First-principles data

The In–Nb complex (In_Hf–Nb_Hf) in baddeleyite-type hafnia (net magnetization 1 μB (q = -1), 2 μB (q = -2), metastable geometry for q = -1) was studied in r²SCAN (remark: the pair isn't bound at some charges; the host also self-traps holes; such values missed their lab check), where its 0 K emission peak width (FWHM) for capture of a VBM hole by the -2 charge state equals 0.52 eV.
Within transition-state theory on HSE06-D3(BJ)//r2SCAN+rVV10 with a CCSD(T) cluster correction, the etch step (*Ge)SiH2Cl + H2O(g) → *GeH + SiH2Cl(OH)(g) (H2O breaking the last Si-Ge back bond) on Ge(111) surface with each topmost Ge atom bonded to one H atom (simulation cell of 1.25 nm²) (remark: r2SCAN+rVV10 missed its lab check on barriers) is found to have a log10 reaction rate (s⁻¹ per free site, from gas, 1 Torr, 25 °C) of -18.9, a log10 reaction rate (s⁻¹ per free site, from gas, 1 Torr, 250 °C) of -10.2, a log10 reaction rate (s⁻¹ per free site, from gas, 1 Torr, 600 °C) of -5.4 and a log10 of the rate constant in s⁻¹ for reaction from the adsorbed state at 25 °C of -11.9.
Cleavage through a sheet of interstitial H in the (10-10) plane of hexagonal gallium(III) nitride (space group P6_3mc) (wurtzite, 3.02 H atoms/nm² (1 per 2 primitive surface cells), charge-neutral supercell, cleaved across an interlayer spacing of 1.84 Å, both faces terminated by Ga and N) was studied in r²SCAN, where its maximum local magnetic moment at a rigid opening of 0.25 Å equals 0.15 μB, its maximum local magnetic moment at a rigid opening of 0.45 Å equals 0.14 μB, its maximum local magnetic moment at a rigid opening of 0.65 Å equals 0.12 μB, its maximum local magnetic moment at a rigid opening of 0.9 Å equals 0.09 μB, its maximum local magnetic moment at a rigid opening of 1.4 Å equals 0.13 μB and its maximum local magnetic moment at a rigid opening of 2.2 Å equals 0.17 μB.
Within harmonic transition-state theory on r2SCAN+rVV10//rev-vdW-DF2, SiH2Cl2(ads) → SiHCl2(ads) + H(ads) on Mo3Si(110) (Si termination, Br precoverage 7.4 nm⁻²) (in-plane cell area 1.35 nm²) (remark: the same calculation in rev-vdW-DF2 missed its lab check on clean surfaces' barriers; the saddle has no imaginary mode on a rigid slab; the layer rearranges into a higher form than its reference, and a lower one may exist) is found to have a log₁₀ of the forward rate constant kf (s⁻¹) at 200 °C of 0.0, a log₁₀ of the forward rate constant kf (s⁻¹) at 300 °C of 2.0, a log₁₀ of the forward rate constant kf (s⁻¹) at 400 °C of 3.4 and a log10(sr) at 300 °C, with sr the reactive sticking coefficient without blocking by the layer of -11.3.
Within r²SCAN, the polar orthorhombic Pca21 phase of ZrO2 with sulfur on 1.56% of the anion sites (0 GPa, relaxed Zr32O63S supercell, single domain, 1-axis on the long axis, 3-axis on the polarization vector as defined from cubic fluorite) (remark: not checked against measurements) is found to have a piezoelectric coefficient e33 of -1.57 C/m2, a piezoelectric coefficient e31 of -1.93 C/m2, a piezoelectric coefficient e32 of -1.95 C/m2, a piezoelectric coefficient e15 of -0.31 C/m2 and a piezoelectric coefficient e24 of 0.75 C/m2.
Within RPBE on r2SCAN geometries, Ge on Ir's site in IrSi (space group Pnma) (remark: not checked against measurements) is found to have a dissolution energy of Ge with elemental bulk Ge and Ir as reference states of 1.95 eV.
Within RPBE on r2SCAN geometries, Be substituting for Ni (Be_Ni) in cubic nickel disilicide (space group Fm-3m) (element-rich limits at μi = μi(pure element) or where a vacancy formation energy reaches zero, other compounds neglected) (remark: not checked against measurements) is found to have a Be impurity formation energy in the Ni-rich limit, referenced to bulk Be of 1.94 eV and a Be impurity formation energy in the Si-rich limit, referenced to bulk Be of 1.00 eV.
H_i near the HfO2/GaN(0001) interface (3.9 Å into amorphous HfO2 from interface 1, Ga face (0001) of GaN against HfO2, bonded to 1 O at charge +1 and to 3 Hf at charge -1) was studied in r²SCAN (remark: one site in one model; one charge is only metastable; the glass itself may hold the carrier; includes a wider rearrangement of the stack; its depth differs with its charge; the same calculation in HSE06 missed its lab check), where its E(+1/-1) − EV, with EV of GaN equals 3.18 eV.
Within r²SCAN, a Ga atom (bonded to 4 O; 2.63 Å from the defect) at interstitial H (charge +1; as a hydroxyl; nearest metals Ga at 2.2 Å, Ga at 2.4 Å, Ga at 2.6 Å, Ga at 3.1 Å and Zn at 3.3 Å) in amorphous gallium-zinc oxide (2:1 Ga:Zn) (remark: such values missed their lab check; a learned potential made the glass; the sign means little, as η is near 1) is found to have a ⁷¹Ga NMR quadrupolar coupling parameter C_Q of 22.5 MHz and a ηQ of 0.96.
Within HSE06, the oxygen-vacancy–hydrogen complex near the interface of a-SiO2-capped β-Ga2O3(-201) (1.0 Å deep, β-Ga2O3 side of interface 1) (remark: one site in one model; shallow levels aren't counted; the passivant doesn't stay bonded at the defect; its depth differs with its charge) is found to have a most stable charge state q with Fermi level at the valence-band maximum of β-Ga2O3 of 3 e and a favored defect charge state with the Fermi level at EC of β-Ga2O3 of 1 e.
a single Nb adatom on the Ir(100) surface was studied in transition-state theory on RPBE with r2SCAN+rVV10's prefactor (remark: the same calculation in r2SCAN+rVV10 missed its lab check on barriers; the prefactor is assumed, and may be tenfold off), where its exchange rate per path with a surface atom at 25 °C equals 1.7e-07 s⁻¹, its exchange rate per path with a surface atom at 100 °C equals 0.0012 s⁻¹, its exchange rate per path with a surface atom at 250 °C equals 31 s⁻¹ and its exchange rate per path with a surface atom at 400 °C equals 8400 s⁻¹.
gaseous SiH2(SH) (name: dihydrido(sulfanyl)silicon) was studied in binary-encounter-Bethe (BEB) theory on G0W0 levels//ωB97X-D3(BJ) (remark: not checked against measurements), where its E(σ_max) for electron-impact ionization equals 58 eV.
The band of the bend of CH bonded to two C and Ru (the 2nd highest in wavenumber of 6 such; one mode per cell) at the reacting site after the step RuCp2 → Ru(C5H5)* + C5H5* on clean (111) surface of rhodium (in-plane cell area of 1.0 nm²) was studied in rev-vdW-DF2 (remark: not checked against measurements; the product may have lower forms), where its IR band intensity per simulation cell (electric field along the surface normal) equals 0.0 km/mol.
The Si–Ti complex (Si_C–Ti_Si) in 4H-silicon carbide (space group P6_3mc) (4H polytype, charge +3, spin 1/2, on the quasi-cubic site of C and the quasi-cubic site of Si, about Cs symmetry, nucleus: Si with 3 C at 1.78 to 1.88 Å and 1 Ti at 2.25 Å, 2.25 Å from the atom with the most spin) was studied in HSE06 (remark: the ground state is unsure; the isotropic part lacks core polarization), where its isotropic hyperfine constant a(²⁹Si) equals 18.5 MHz and its axial component b of the ²⁹Si hyperfine tensor (A∥ = a + 2b) equals 3.37 MHz.
gaseous Zn(MeCp)2 (name: bis(methylcyclopentadienyl)zinc) was studied in binary-encounter-Bethe (BEB) theory on G0W0 levels//ωB97X-D3(BJ) (remark: not checked against measurements), where its total electron-impact ionization cross section at 50 eV equals 30.8 Å², its total electron-impact ionization cross section at 70 eV equals 32.6 Å², its total electron-impact ionization cross section at 100 eV equals 31.8 Å², its total electron-impact ionization cross section at 200 eV equals 25.7 Å², its total electron-impact ionization cross section at 500 eV equals 15.5 Å² and its total electron-impact ionization cross section at 1000 eV equals 9.55 Å².
The C–Mg complex (C_Si–Mg_Si) in β-silicon nitride (charge -1, spin 1/2, about C1 symmetry, nucleus: N with 2 Si at 1.70 Å, with the most spin) was studied in r2SCAN on HSE06 geometries, where its e²Qq/h (¹⁴N) equals 3.99 MHz and its local spin population from Voronoi analysis equals 0.626 electrons.